DFT results

r²SCAN+rVV10 gives an O atom (bonded to H and C, and to Al of the surface) of intact adsorbed EtOH on clean amorphous Al₂O₃ surface (coverage 0.90 per nm²) (remark: one small patch, and a learned potential made the glass; at best metastable, as a reacted form is lower) an O-H bond distance of 0.97 Å, an O-C bond distance of 1.46 Å, a distance from adsorbate O to the bonded surface Al atom of 1.91 Å and a vertical position with respect to the top non-H surface atom prior to adsorption of 1.5 Å.
r²SCAN+rVV10 gives a surface O atom (bonded to H, and to Al of the adsorbate; accepting an H bond from O; 1.0 Å above the adsorbate-free surface's top heavy atom) beside reacted AlMe2(OiPr) (turned into C5H14AlO2 (with OH from the slab, on Si)) on Si₀.₅Ge₀.₅(100) slab with one Si-bound OH and one Ge-bound H per dimer, alternating between the two sides of the row (coverage 0.82 per nm²) (remark: one random arrangement of the alloy; other products may be lower) an O-H bond distance of 0.96 Å, an O–Al bond length to the adsorbate of 1.77 Å and an accepted H-bond length (H···acceptor, O donor) of 1.75 Å.
r²SCAN+rVV10 gives an O atom (in C2H7O2Si; bonded to H and Si; donating an H bond to O) of the adsorbed product of the step O-SiMe(OMe)2* + H2O → O-SiMe(OH)(OMe)* + MeOH (earlier: SiMe(OMe)3 binds at O-H and loses OMe as MeOH) on OH-terminated amorphous SiO₂ (4.1 OH nm⁻²) (coverage 0.69 per nm²) (remark: one small patch, and a learned potential made the glass; the surface is metastable, as it has a lower form; the product may have lower forms) an O-H bond distance of 0.97 Å, an O-Si bond distance of 1.62 Å, a hydrogen-bond distance from the donated H to the O acceptor of 1.89 Å and a vertical position with respect to the top non-H surface atom prior to adsorption of 1.1 Å.
r²SCAN+rVV10 predicts that a surface O atom (bonded to H and Zr, and to Ga of the adsorbate; accepting an H bond from O; 0.4 Å above the adsorbate-free surface's top heavy atom) beside intact adsorbed GaMe3 on hydroxylated monoclinic ZrO₂ (1̄11) facet with 4.5 μ-OH groups per nm² (coverage 0.75 per nm²) (remark: a bond of the surface opens) has an O-H bond distance of 0.96 Å, an O-Zr bond distance of 2.14 Å, an O–Ga bond length to the adsorbate of 2.04 Å and an accepted H-bond length (H···acceptor, O donor) of 2.24 Å.
r²SCAN+rVV10 gives a surface O atom (bonded to 2 H and Al; donating an H bond to Cl, donating an H bond to O; level with the adsorbate-free surface's top heavy atom) beside intact adsorbed AlCl3 on AlN(0001), with OH on three in four of the top Al atoms and H2O on the rest (coverage 1.00 per nm²) (remark: the slab has an unscreened polarization field; the surface is metastable, as it has a lower form; a bond of the surface opens) an O-H bond distance of 1.02 Å, an O-Al bond distance of 1.81 Å, a hydrogen-bond distance from the donated H to the Cl acceptor of 1.89 Å and a hydrogen-bond distance from the donated H to the O acceptor of 1.58 Å.
r²SCAN+rVV10 predicts that an O atom (bonded to H and C) of intact adsorbed acetic acid on bare diamond(100), with symmetric dimers (2×1) (coverage 0.99 per nm²) (remark: a lower magnetic state wasn't used; at best metastable, as a reacted form is lower) has an O-H bond distance of 0.97 Å, an O-C bond distance of 1.38 Å and a vertical position with respect to the top non-H surface atom prior to adsorption of 2.3 Å.
r²SCAN+rVV10 predicts that an O atom (bonded to H and C, and to 2 Ta of the surface) of intact adsorbed acetic acid on Ta(110) (clean surface) (coverage 0.81 per nm²) (remark: at best metastable, as a reacted form is lower) has an O-H bond distance of 0.97 Å, an O-C bond distance of 1.48 Å, a min. O-Ta bond length (to surface) of 2.23 Å, a longest O–Ta bond length to the surface of 2.42 Å and a vertical position with respect to the top non-H surface atom prior to adsorption of 1.8 Å.
r²SCAN+rVV10 gives a surface O atom (bonded to H and 2 Hf, and to Al of the adsorbate; 0.1 Å above the adsorbate-free surface's top heavy atom; one of 2 alike) beside reacted AlCl3 (split into AlCl2 (on Hf and O) and Cl (on Hf)) on hydroxylated monoclinic HfO2(001), with 7.6 bridging OH per nm² (coverage 0.95 per nm²) (remark: other products may be lower) an O-H bond distance of 0.96 Å, a smallest bond length d(O–Hf) of 2.25 Å, a longest O–Hf bond length of 2.26 Å and an O–Al bond length to the adsorbate of 1.93 Å.